DFT results

Compound, System, Theory, Remark, Result
the gas-phase reaction BH2(CF3) → BH + CHF3, -, ωB97M-V//PBE0-D3(BJ), not checked against measurements, single-step barrier height in enthalpy at 298 K 405.6 kJ/mol; Gibbs free energy of activation at 298 K and 1 bar (one step) 404 kJ/mol; Gibbs free energy of activation at 500 K and 1 bar (one step) 404 kJ/mol; Gibbs free energy of activation at 700 K and 1 bar (one step) 403 kJ/mol
gas-phase reaction TiCl3(NEt2) → TiHCl3 + EtN=CHMe, -, PBE0-D3(BJ), not checked against measurements; the saddle lies below the separated products, "single-step barrier height in enthalpy at 298 K 195.7 kJ/mol; Δ‡S (one step, 298 K, 1 bar) -13 J/(mol K)"
abstraction reaction WO2Cl2 + SiH3 → WO2Cl + SiH3Cl in the gas phase, -, PW6B95-D3(BJ)//ωB97X-D3(BJ), the same calculation in ωB97M-V missed its lab check on activation energies; the saddle lies below the separated products; strong spin-orbit coupling is left out, activation enthalpy ΔH‡ at 298 K for the doublet pathway from isolated reactants -21.3 kJ/mol
gas-phase reaction MoOCl4 + NH3 → MoOCl3(NH2) + HCl, -, r2SCAN-D4//ωB97M-V, not checked against measurements; the barrier from the reactants' complex may be much higher, "apparent enthalpy barrier of the single step at 298 K, relative to infinitely separated reactants 52.7 kJ/mol"
gas-phase formation of Sn(CH3O)Cl3 and HCl from SnCl4 and CH3OH by protonolysis, -, r2SCAN-D4//ωB97X-D3(BJ), the same calculation in ωB97M-V missed its lab check on activation energies; the saddle lies below the separated products, "enthalpy of activation at 298 K (singlet pathway, from separated reactants) 31.9 kJ/mol"
the gas-phase reaction Ca(dmap)2 + H2O → Ca(OH)(dmap) + Hdmap, dmap: 1-dimethylamino-2-propoxo, ωB97M(2)//PBE0-D3(BJ), not checked against measurements; the saddle lies below the separated products; the reactants first form a complex; the barrier from the reactants' complex may be much higher, "apparent enthalpy barrier of the single step at 298 K, relative to infinitely separated reactants -93.9 kJ/mol"
gas-phase reaction PH2(NHMe) → PH + MeNH2, -, r2SCAN-D4//PBE0-D3(BJ), not checked against measurements; the products need a change of spin, single-step barrier height in enthalpy at 298 K 216.6 kJ/mol
the gas-phase reaction Ru(EtCp)(dmpd) + H2 → Ru(EtCp)H + Hdmpd, "dmpd: 2,4-dimethylpentadienyl", CCSD(T)//PBE0-D3(BJ), not checked against measurements; the saddle lies below the separated products; oxidative addition wasn't searched, "apparent enthalpy barrier of the single step at 298 K, relative to infinitely separated reactants 201.0 kJ/mol"